Computed values

Compound	Case	Functional	Remark	Zinc-67 quadrupolar coupling C_Q [MHz]
glassy InGaZnO₄	Zn atom (bonded to 5 O; to 4 O without the defect; 3.75 Å from the defect) at an O vacancy holding one H (charge -1; as H on metal; the missing O was bonded to 1 In and 3 Zn; nearest metals Zn at 1.7 Å, Zn at 1.9 Å, Zn at 2.6 Å, In at 3.1 Å and Ga at 3.3 Å)	LAK on r2SCAN geometries	such values missed their lab check; a learned potential made the glass; metals trap two of the electrons, and in HSE06 such forms are almost never as stable as charge +1	-23.1